Calculated properties

[a mean-field microkinetic model on RPBE//rev-vdW-DF2 (worse than guessing on published processes)] thermal (plasma-free) ALD of Mo on Mo(110), Mo(C6H6)2 + N2O chemistry, doses: 10 Pa for 2 s then 100 Pa for 10 s, with 5 s purges (remark: this model missed its lab check; the model has no sink for the precursor's carbon, so any that stays limits growth; no sign that the precursor is stable; saturation is unsure, as dense layers rebuild the surface): highest temperature of the ALD window, scanned from 50 to 400 °C = 250 °C
[a mean-field microkinetic model on rev-vdW-DF2 (worse than guessing on published processes)] three-step Ir(MeCp)(COD)/O2/H2 process for thermal ALD of Ir on Ir(111), doses: 10 Pa for 2 s then 100 Pa for 10 s then 100 Pa for 10 s, with 5 s purges, cod: 1,5-cyclooctadiene (remark: this model missed its lab check; the model has no sink for the precursor's carbon, so any that stays limits growth; no sign that the precursor is stable; rests on which adsorbates are assumed to crowd each other; the precursor may go on decomposing, so the real window may end far lower; the film may be impure; near this end, the outcome rests on a by-product's vapour pressure, which is very unsure; near this end, etching may be this functional's error): highest temperature of the ALD window, scanned from 50 to 400 °C = 350 °C
[a mean-field microkinetic model on r2SCAN+rVV10//rev-vdW-DF2 (worse than guessing on published processes)] thermal ALD of Ru on Ru(10-15) from Ru(acac)2(CO)2, then O2, then H2, doses: 10 Pa for 2 s then 100 Pa for 10 s then 100 Pa for 10 s, with 5 s purges, acac: acetylacetonate (remark: this model missed its lab check; every site acts as a step edge in the model; the precursor already loosens a ligand as it lands; the model has no sink for the precursor's carbon, so any that stays limits growth; no sign that the precursor is stable): highest temperature of the ALD window, scanned from 50 to 400 °C = 400 °C
[a mean-field microkinetic model on rev-vdW-DF2 (worse than guessing on published processes)] thermal ALD of Rh on Rh(211) from Rh(CH2CHCH2)(CO)2, then H2, doses: 10 Pa for 2 s then 100 Pa for 10 s, with 5 s purges (remark: this model missed its lab check; every site acts as a step edge in the model; the precursor already loosens a ligand as it lands; the model has no sink for the precursor's carbon, so any that stays limits growth; no sign that the precursor is stable; the precursor may go on decomposing, so the real window may end far lower; the film may be impure; the window has gaps): highest temperature of the ALD window, scanned from 50 to 400 °C = 400 °C